DFT results

rev-vdW-DF2 predicts that the band of the antisymmetric C-H stretch of CH3 bonded to C (2 modes per cell) at the reacting site after the step Si-H* + Si(nPr)Cl3 → Si-Si(nPr)Cl2* + HCl on Si(100)-(2×1):H with one H bonded to each Si of every dimer (supercell cross-section 1.2 nm²) (remark: not checked against measurements; the product may have lower forms) has an infrared band strength per cell for out-of-plane polarisation of 14 km/mol.
r2SCAN+rVV10 predicts that the band of the O-H stretch of weakly hydrogen-bonded OH bonded to Si (the higher in wavenumber of 2 such; 2 modes per cell) at the reacting site before the step O-HfCl3* + N2H4 → O-HfCl2(NHNH2)* + HCl (earlier: HfCl4 binds at O-H and loses Cl as HCl) on OH-terminated α-cristobalite SiO$_{2}$(101) with 4.9 single Si-OH groups per nm² (supercell cross-section 1.6 nm²) (remark: not checked against measurements) has an infrared band strength per cell for out-of-plane polarisation of 82 km/mol.